DFT results

At the PBEsol level, a neutral interstitial hydrogen atom in Pb$_{5}$Sn$_{2}$S$_{4}$Se$_{3}$ [C2] (cell size N$_{atoms}$ = 28) shows a maximum displacement of a host atom from its unrelaxed position of 0.316 angstrom.

At the PBEsol level, rutile VO$_{2}$ [P4$_{2}$/mnm] shows a density of electronic states g(E) within roughly 0.4 eV on either side of the Fermi level of 0.536 states/eV per atom, a spin polarisation of the electronic states near the Fermi level of 70.66 % and a maximum local spin moment of 0.795 μB.

According to PBE, the (100) facet of NaAlGe [P4/nmm] (6.3 Å thick film) has a vacuum work function of 3.7 eV.

According to PBE, the (001) facet of CoB [Pnma] (5.8 Å thick film) has a vacuum work function of 5.0 eV.

At the HSE06@PBE level, a neutral sulfur vacancy defect (site 3 of 4) in Zn$_{7}$S$_{4}$Se$_{2}$Te [R3m] (cell size N$_{atoms}$ = 42) shows a theoretical widest DOS gap near the Fermi level E$_{F}$ of 0.860 eV and a theoretical ε(lowest unoccupied) − ε(highest occupied) of 0.860 eV.

At the PBE+D3(BJ) level, the (10$\bar{1}$0) facet of AuCu$_{3}$Sn$_{4}$ [P$\bar{3}$m1] (10.8 Å thick film) (remark: doubtful: it includes the strain energy of another functional's geometry) shows a surface energy γ of 1.3 J m-2.

According to RPBE, Cd2MgZn3O6 [Cm] has a harmonic mean of the directional hole effective masses of 0.505 m_0 and an enthalpy of mixing ΔH$_{mix}$ from the Cm end members CdZn$_{2}$O$_{3}$ and CdMg$_{2}$O$_{3}$ of -2.023 meV per atom.

According to PBEsol, the (100) surface of HfTiO4 [C2/m] (5.0 Å film) has a mean nearest-neighbor separation of 1.941 angstrom, a distance between the top and bottom atomic planes of the slab of 3.446 angstrom and a shortest nearest-neighbor distance of 1.882 angstrom.